Calculated properties

GGA-PBE run on Zn₃SeTe₂ [Imm2, no. 44] finished: bulk modulus = 47 GPa
PET-MAD-S 1.6 (machine-learned potential) run on WS₃ (tungsten trisulfide) [Pm-3m, no. 221] finished: bulk modulus = 120 GPa
Stillinger-Weber (force field) run on Cd₂SeTe [P-4m2, no. 115] finished: bulk modulus = 47 GPa
GGA-PBEsol run on bcc tantalum finished: bulk modulus = 205 GPa [expt.: bulk modulus = 200 GPa (bcc)]
GFN1-xTB (tight binding) run on B₃NP₂ [P3m1, no. 156] finished: bulk modulus = 214 GPa
PET-OMat-S (machine-learned potential) run on InCrV₂O₈ (indium chromium vanadium oxide) [C2/m, no. 12] finished: bulk modulus = 84 GPa
MACE-MPA-0 (machine-learned potential) run on Sr2ScMnO5F [Pmmm] (remark: not the ground state) finished: bulk modulus = 122 GPa
EAM (force field) run on Fe₃Co₂Pd intermetallic [P-3m1, no. 164] finished: bulk modulus = 185 GPa
GGA-PBE run on SrPbGe₂O₆ [P4/mmm, no. 123], on the lattice of BaSrGe2O6 finished: bulk modulus = 135 GPa
MACE-MPA-0 (machine-learned potential) run on TaRuO₄ (tantalum ruthenium oxide) [P2₁/c, no. 14] finished: bulk modulus = 250 GPa
PET-OMAD-S (machine-learned potential) run on Cd2Bi [P6/mmm] finished: bulk modulus = 56 GPa
r²SCAN run on bcc tungsten finished: bulk modulus = 332 GPa [expt.: bulk modulus = 311 GPa (bcc)]
EAM (force field) run on Cu3Au-type Ni₃Pt finished: bulk modulus = 211 GPa
MACE-MPA-0 (machine-learned potential) run on Heusler SnNi₂Li finished: bulk modulus = 112 GPa
PET-OMat-S (machine-learned potential) run on Li₃Fe₃PtO₈ (lithium iron platinum oxide) [R-3m, no. 166] (remark: not the ground state) finished: bulk modulus = 101 GPa
PET-OMat-S (machine-learned potential) run on Li₅Cl₄Br [I4/mmm, no. 139] finished: bulk modulus = 29 GPa
PET-OMat-S (machine-learned potential) run on CuPtNiAl₃ intermetallic [Amm2, no. 38] finished: bulk modulus = 151 GPa
PET-OMat-S+D3(BJ) (machine-learned potential) run on HfZrS₄ (hafnium zirconium sulfide) [P3m1, no. 156] finished: bulk modulus = 40 GPa
GFN1-xTB (tight binding) run on Ti₅CN₄ [C2/m, no. 12] finished: bulk modulus = 240 GPa
LDA run on AlGaN₂ (aluminum gallium nitride) [P3m1, no. 156] finished: bulk modulus = 207 GPa
LDA run on Cr₃AlN (chromium aluminum nitride) [Pm-3m, no. 221], on the lattice of Cr3GaN finished: bulk modulus = 281 GPa
GGA-PBE run on GaN (gallium nitride) [R-3m, no. 166] finished: bulk modulus = 135 GPa [expt.: GaN (hexagonal, P63mc): bulk modulus = 210 GPa (Voigt average of measured single-crystal stiffnesses)]
MACE-MPA-0 (machine-learned potential) run on Li2LaIn [Fm-3m] finished: bulk modulus = 52 GPa
GGA-PBEsol run on Ga3P2Sb [P3m1] finished: bulk modulus = 69 GPa